Computed values

Formula & System & Functional & Remark & Electric quadrupole coupling constant C_Q of the O-17 nucleus [MHz] & Quadrupole asymmetry parameter η \\
\hline
InGaZnO$_4$ (amorphous, quench rate = 270 K/ps) & O atom (bonded to 1 In, 1 Ga and 1 Zn; 3.78 Å from the defect) at interstitial H (charge -1; as a hydroxyl; nearest metals Zn at 2.1 Å, Ga at 2.3 Å, Ga at 2.5 Å, In at 2.9 Å and In at 3.2 Å) & DFT-r2SCAN & such values missed their lab check; a learned potential made the glass; metals trap two of the electrons, and in HSE06 such forms are almost never as stable as charge +1; includes a lasting rearrangement of the glass & 6.32 & 0.17 \\
amorphous oxide with a metal composition of In:Ga:Zn = 2:1:1 & O atom (bonded to 2 In and 1 Ga; 3.05 Å from the defect) at an O vacancy holding one H (charge +1; as H on metal; the missing O was bonded to 1 In, 1 Ga and 1 Zn; nearest metals Ga at 1.7 Å, Zn at 2.1 Å, In at 2.1 Å, In at 3.6 Å and In at 3.8 Å) & DFT-r2SCAN & such values missed their lab check; a learned potential made the glass & 5.38 & 0.31 \\